DFT results

According to r2SCAN, Al₂Ir₂MnNb₂Ni in P4̄m2, #115 has a lowest zone-centre optic mode frequency (negative when imaginary) of -37.70 cm-1.